DFT results

Within r2SCAN, MgVBr6 (space group R-3, rhombohedral) is found to have a DOS within ~0.2 eV of E_F of 0.521 states/eV per atom, a spin polarization near the Fermi level of 99.73 % and a maximum atom-resolved spin moment of 1.410 μB. Within PBEsol, In3LaAs2 (space group P-3m1, trigonal) is found to have a R at 589 nm of 64.87 %, a refractive index at a wavelength of 589 nm of 2.198, an extinction coefficient k at 589 nm of 3.847, a refractive index at a wavelength of 193 nm of 0.687 and an extinction coefficient k at 193 nm of 2.227. Within HSE06, CaMg3La2Ni4 (space group C222) (on the lattice of CaMg3La2Pt4) is found to have a calculated E_gap of 0.00 eV. ZnAl2S2TeSe (space group P1) was studied in PBEsol, where its onset of the high-absorption region (α ≥ 10/μm) equals 3.003 eV, its R at 589 nm equals 24.73 %, its refractive index at a wavelength of 589 nm equals 2.978, its extinction coefficient k at 589 nm equals 0.005, its refractive index at a wavelength of 193 nm equals 2.053 and its extinction coefficient k at 193 nm equals 2.292. CsTlIn2ICl3 (space group Cm, monoclinic) was studied in r2SCAN, where its calculated density equals 4.496 g/cm³, its mean distance to the closest neighbouring atom equals 2.979 Å, its unit-cell parameter a equals 13.42 Å, its lattice constant b equals 10.39 Å, its cell parameter along the c axis equals 9.285 Å and its β angle of the conventional unit cell equals 114.1 °. Co2Pd2Pt (space group I4mm) was studied in PET-OMat-S (machine-learned potential) (remark: without LO-TO splitting), where its top zone-centre optical mode equals 233 cm^-1. Within PBEsol, Bi2Te3 (space group Fdd2, orthorhombic) (biaxially strained by -2% in the (100) plane) is found to have a strain energy E_s of 3.180 meV atom⁻¹ and an average in-plane stress (tensile positive) of -0.745 GPa. Within HSE06, EuLiTeF (space group P4/nmm) is found to have a ΔE_f of -2.43 eV/atom. SrCaIr2In8 (space group Pmm2) was studied in optB88-vdW (remark: doubtful: it includes the strain energy of another functional's geometry), where its ΔE_f equals -0.34 eV/atom. Within PET-MAD-S 1.6 (machine-learned potential), Nb2Ga3 (space group P-1) is found to have a ΔE_f of -0.30 eV/atom. Within r2SCAN+D3(BJ), ZrP2O6Cl2 (space group P-3m1, trigonal) is found to have a calculated density of 3.059 g/cm³, a mean distance to the closest neighbouring atom of 1.651 Å, a unit-cell parameter a of 5.510 Å, a cell parameter along the c axis of 6.610 Å and a mean first-shell distance at the Cl site of 1.991 Å. Within r2SCAN, YRu2BP (space group Cmcm, orthorhombic) is found to have a K_0 of 192 GPa. Within LDA, a 2D slab of GeBiSbSe4 (remark: doubtful) is found to have an E_vac − E_F of 5.76 eV. Ag4In3Sb (space group Cmmm) was studied in r2SCAN, where its calculated density equals 8.088 g/cm³, its mean distance to the closest neighbouring atom equals 2.849 Å, its unit-cell parameter a equals 6.439 Å, its lattice constant b equals 12.11 Å, its cell parameter along the c axis equals 4.728 Å and its Ag-site bond length averaged over the 6 nearest neighbours equals 2.917 Å. Within MS2, CaPd5AlGa (space group Fmm2) is found to have a DOS within ~0.4 eV of E_F of 0.339 states/eV per atom. Within r2SCAN, CaMnO3 (space group Cmcm, orthorhombic) is found to have a maximum atom-resolved spin moment of 2.325 μB. In the lab, CaMnO3 (orthorhombic perovskite, Pnma) shows an ordered moment of 2.75 μB (for Mn).